Computed values

1. Cs6K4AgAuBi4 [C2/m]: PBEsol0 (remark: doubtful: it includes the strain energy of another functional's geometry) Cs$_3$K$_2$AuBi$_2$–Cs$_3$K$_2$AgBi$_2$ mixing energy (R-3m endmembers as reference) -0.221 meV/atom